First-principles data

| Crystal | Space group | Theory | B0 [GPa] |
|---|---|---|---|
| Ca6TiS8 | Fm-3m, No. 225 | PBEsol | 56 |